Simulation summary

[DFT (r2SCAN)] RbGeF3 [R3c]: E_f = -2.61 eV/atom
[r2SCAN+U+rVV10] CdMnWI7 [C2/m]: E_f = -0.52 eV/atom
[r2SCAN+U+rVV10] titanium trichloride [P-1]: E_f = -1.90 eV/atom [measured: TiCl3 (phase not stated): formation enthalpy -172.3 kcal/mol (298 K, reduction equilibria)]
[r2SCANh] Na2LiScO2(N3)2 [Cm]: E_f = -1.10 eV/atom
[DFT-PBEsol] lutetium tantalate [P21]: E_f = -3.25 eV/atom
[DFT (r2SCAN)] HgPdS2 [C2/m]: E_f = -0.33 eV/atom
[DFT-PBE] LiMnNiSn [F-43m]: E_f = -0.20 eV/atom
[DFT (r2SCAN)] ZrTiSe2 [P-6m2]: E_f = -1.41 eV/atom
[r2SCAN+rVV10] RbNaO [R-3m]: E_f = -1.20 eV/atom
[r2SCAN+rVV10] Ba5Tl2Pb [I4/mcm]: E_f = -0.54 eV/atom
[DFT (r2SCAN)] Ta2Nb2Pd [Fmmm]: E_f = -0.13 eV/atom
[DFT (r2SCAN)] Ni3US4 [Pm-3n], nonmagnetic calculation: E_f = -0.84 eV/atom
[r2SCAN+U+rVV10] Mn3WO6 [R3]: E_f = -2.14 eV/atom
[DFT-PBE] YbTaO4 [C2/c]: E_f = -2.95 eV/atom
[DFT-PBE] Cs2GeBr6 [Fm-3m]: E_f = -1.14 eV/atom
[DFT (r2SCAN)] TaN2 [C2/m]: E_f = -0.96 eV/atom
[r2SCAN+rVV10] NaCa2LaS4 [Cmmm]: E_f = -2.29 eV/atom
[r2SCAN+rVV10] cesium tin(IV) iodide [Fm-3m]: E_f = -1.08 eV/atom
[DFT (r2SCAN)] Zr4Rh [I4/m]: E_f = -0.34 eV/atom
[DFT (r2SCAN)] silicon [P2/m]: E_f = 0.14 eV/atom
[rev-vdW-DF2] hexaiododisilane [R-3]: E_f = -0.31 eV/atom
[DFT-PBE] joséite-B (Bi4Te2S): E_f = -0.20 eV/atom
[r2SCAN+rVV10] wurtzite aluminum phosphide: E_f = -0.72 eV/atom [measured: AlP (zinc blende, F-43m): formation enthalpy -167 kJ/mol (298 K)]
[r2SCAN+rVV10] La3IrI3 [I4132]: E_f = -1.43 eV/atom